Calculated properties

At the DFT-HSE06 level, Sr2ZrIrO6 (C2/m) (at 6 GPa) shows a magnetic moment per atom of 0.1 Bohr magnetons per atom.
At the DFT-PBEsol level, MnLi2SiSe4 (I-42m) (biaxial ε_∥ = +1.5%, (001) plane) shows a directional harmonic mean hole mass ⟨1/m_h*⟩⁻¹ of 0.653 m0, a maximum site-projected spin moment of 4.216 Bohr magnetons, a total energy per atom referenced to zero strain of 1.844 meV per atom and an average in-plane normal stress (+ tensile, − compressive) of 0.882 GPa.
According to MACE-MPA-0 (machine-learned potential), GeTe3 (P4/mmm) has a K_0 of 45 GPa.
According to DFT (LDA), Ir3RuO8 (R-3) (remark: doubtful: it includes the strain energy of another functional's geometry) has an E_f of -1.3 eV per atom.
According to DFT-HSE06, Ti2WZr2C5 (R-3m) (R-3m ordering, 25% unlike pairs) has a density of electronic states g(E) within roughly 0.4 eV on either side of the Fermi level of 0.174 states/eV per atom.
At the DFT-r2SCAN level, ordered Zn0.8Hg0.2Se0.2Te0.8 (P1) (biaxial ε_∥ = +1.6%, (001) plane) shows a directional harmonic mean hole mass ⟨1/m_h*⟩⁻¹ of 0.190 m0, a total energy per atom referenced to zero strain of 3.399 meV per atom and an average in-plane normal stress (+ tensile, − compressive) of 1.220 GPa.
At the r2SCAN+rVV10 level, BiTiSr2Se6 (R-3) shows a density of electronic states g(E) within roughly 0.2 eV on either side of the Fermi level of 0.623 states/eV per atom.
At the SevenNet-l3i5 (machine-learned potential) level, Sn2AuCu5 (Amm2) (biaxial ε_∥ = -1.5%, (001) plane) shows a total energy per atom referenced to zero strain of 1.302 meV per atom and an average in-plane normal stress (+ tensile, − compressive) of -0.844 GPa.
According to SevenNet-0 (machine-learned potential), Fe2VB4 (Immm) has a K_0 of 259 GPa.
At the mBEEF level, Ni5Cr (P4/mmm) shows a magnetic moment per atom of 0.6 Bohr magnetons per atom.
According to DFT-HSE06, InPd2Zr2P (I-42d) (biaxial ε_∥ = +0.75%, (100) plane) has a theoretical energy band gap of 0.7 eV.
According to WC, CuFe2Ca2 (Immm) (remark: not the ground state) has a magnetic moment per atom of 0.8 Bohr magnetons per atom.